First-principles data

B20 nickel monosilicide in P213, #198 by LDA (remark: doubtful: it includes the strain energy of another functional's geometry) => ΔHf -0.49 eV/atom [observed: NiSi (Pnma): formation enthalpy = -20.6 kcal/mol, or -0.447 eV/atom (298 K)]
cubic Sr2PbHfO6 in Fm-3m, #225 by MACE-MPA-0 (machine-learned potential) => ΔHf -2.65 eV/atom
monoclinic Si4Sn3Ge in Pm, #6 by SCAN (remark: doubtful: it includes the strain energy of another functional's geometry) => ΔHf 0.17 eV/atom
monoclinic HfZrSn2S8 in Pm, #6 by r2SCAN+D3(BJ) => ΔHf -1.22 eV/atom
Pa3Sb4 in I-43d by PBEsol => ΔHf -0.53 eV/atom
η-Zr4Ru2N by r²SCAN => ΔHf -0.97 eV/atom
orthorhombic PdNiSi in Amm2, #38 by SevenNet-0 (machine-learned potential) (remark: doubtful: it relaxed to a cell whose proportions differ from the given one's by over 8%) => ΔHf -0.57 eV/atom
trigonal Sb2Ge2Se5 in P-3m1, #164 by rVV10 => ΔHf -0.26 eV/atom